Ba2PuO5 (space group C2/c) by r2SCAN+U → distance between the nearest plutonium and oxygen atoms 1.96 Å, distance between the nearest barium and oxygen atoms 2.61 Å
MnFe6Ga (space group P-6m2) by r2SCAN → shortest Fe–Fe bond length 2.45 Å, distance between the nearest iron and gallium atoms 2.59 Å, distance between the nearest manganese and iron atoms 2.59 Å
monoclinic CoV(PO₄)₂ (space group P2₁/m) by r2SCAN+U → distance between the nearest phosphorus and oxygen atoms 1.49 Å, distance between the nearest vanadium and oxygen atoms 1.79 Å, distance between the nearest cobalt and oxygen atoms 1.98 Å
orthorhombic Cu₂HgO₃ (space group Pmmn) by r2SCAN → distance between the nearest copper and oxygen atoms 1.91 Å, distance between the nearest mercury and oxygen atoms 2.23 Å